DFT results

DFT (r2SCAN) gives tetragonal CdSe2Sn (P4/mmm, No. 123) (ε_[001] = -1.2%, uniaxial) a mean ε_trans of 0.215 %.
DFT-PBE gives tetragonal CoNiSi4 (P4/mmm, No. 123) (ε_[001] = -2%, uniaxial) a mean ε_trans of 0.795 %.
DFT-PBEsol predicts that tetragonal B2CLuNi2 (I4/mmm, No. 139) (ε_[110] = +0.75%, uniaxial) has a mean ε_trans of -0.185 %.
DFT-PBEsol predicts that WC-type MoN (P-6m2, No. 187) (ε_[1-100] = +2%, uniaxial) has a mean ε_trans of -0.434 %.